Calculated properties

A Ni(Rh) center in Rh3Se8 in #148 (1 in 9) was studied in rev-vdW-DF2, where its density of states within about 0.4 eV of the Fermi level equals 0.300 states/eV per atom, its spin polarisation near the Fermi level equals -2.10 %, its net spin moment of the cell equals 1.207 μB and its largest spin moment on one atom equals 0.616 μB. IrIn3 in Cmcm was studied in LDA, where its density of states within about 0.4 eV of the Fermi level equals 0.395 states/eV per atom. Within PBEsol, Ag3SiTe4 in #31 is found to have a density of states within about 0.4 eV of the Fermi level of 0.489 states/eV per atom, a shear modulus (Hill average) of 10.71 GPa, a Young's modulus (Hill average) of 30.00 GPa, a Poisson's ratio (Hill average) of 0.401, a longitudinal speed of sound in a polycrystal of 3.257 km/s and a transverse speed of sound in a polycrystal of 1.324 km/s. Sc6RhTe2 in #157 was studied in r2SCAN+SOC, where its density of states within about 0.4 eV of the Fermi level equals 0.967 states/eV per atom. Within PBEsol, a neutral V(Co) center in ScFeCo2C in #123 (30-atom cell) is found to have a density of states within about 0.4 eV of the Fermi level of 0.784 states/eV per atom, a spin polarisation near the Fermi level of -20.37 %, a net spin moment of the cell of 4.932 μB and a largest spin moment on one atom of 0.605 μB. Within r2SCAN, TaNbNi6 in #65 is found to have a density of states within about 0.4 eV of the Fermi level of 0.451 states/eV per atom and an energy of mixing from TaNi3 and NbNi3 in the I4/mmm structure of 0.115 meV/atom. Within MS0, CuAu-I-type PtMn (remark: doubtful: the run may have ended in a false, metastable or unconverged electronic or spin state) is found to have a density of states within about 0.4 eV of the Fermi level of 0.430 states/eV per atom and a largest spin moment on one atom of 3.863 μB. When PtMn (P4/mmm) is measured, the ordered moment is 4.3 μB (for Mn, neutron diffraction). Within HSE03, an Al(Zn) center in NiZnAs in #216 (1 in 8) is found to have a density of states within about 0.4 eV of the Fermi level of 0.332 states/eV per atom. Within WC, In6Sn7 in #166 is found to have a density of states within about 0.4 eV of the Fermi level of 0.492 states/eV per atom. Within PBEsol, Ba5RhAu2 in Pbam is found to have a density of states within about 0.4 eV of the Fermi level of 0.671 states/eV per atom, a shear modulus (Hill average) of 10.51 GPa, a Young's modulus (Hill average) of 27.60 GPa, a Poisson's ratio (Hill average) of 0.312, a longitudinal speed of sound in a polycrystal of 2.343 km/s and a transverse speed of sound in a polycrystal of 1.223 km/s. Within rev-vdW-DF2, Ti2Ta4Nb in #2 is found to have a density of states within about 0.4 eV of the Fermi level of 1.419 states/eV per atom. Within r2SCAN, a Hg(In) center in La3Rh2In3 in #157 (1 in 9) is found to have a density of states within about 0.4 eV of the Fermi level of 0.691 states/eV per atom.